Computed values

We ran G0W0 with the Bethe-Salpeter equation (from r²SCAN) on MgIn2O4 (Imma) and found that its calculated G0W0+BSE optical gap is 3.31 eV, its lowest zero-momentum exciton energy EX (G0W0/BSE) is 3.31 eV and its calculated exciton binding energy included in the optical gap is 0.21 eV.